Calculated properties

## Ga₂P₂Sr in R3̄m
PET-OMat-S (machine-learned potential) results
Hill-averaged shear modulus G_H: 44.53 GPa
polycrystalline Young's modulus (Hill): 107.4 GPa
elastic stiffness c11: 128.2 GPa
elastic stiffness c12: 25.58 GPa
elastic stiffness c13: 31.53 GPa
elastic stiffness c33: 113.5 GPa

## CaMgAgAuZn in C2221
PBEsol results
volume per atom: 20.7 Å3/atom

## PdTa₂ in I4/mcm
EAM (force field) results
elastic stiffness c44: 67.90 GPa
Poisson's ratio (Hill): 0.377
polycrystalline longitudinal elastic wave velocity v_l: 4.593 km s⁻¹
isotropic aggregate V_S: 2.043 km s⁻¹
Debye temperature Θ_D from the average sound velocity: 262.1 K

## Ga₂NSc₆ in Fm3̄m, +1% biaxial strain in the (001) plane
PBEsol results
room-temperature resistivity: 53.5 uOhm cm

## LiS in P1̄
HSE06 results
volume per atom: 17.8 Å3/atom

## HfPtSi in F4̄3m, -2% uniaxial strain along [001]
PBE0 results
computed band gap E_g: 2.39 eV

## SiZn₃Zr₂ in Pmm2
SevenNet-0 (machine-learned potential) results
ΔE_f: -0.42 eV/atom

## NaTaO2 in P63/mmc
r2SCAN results
hole effective mass (harmonic mean over directions): 0.667 m₀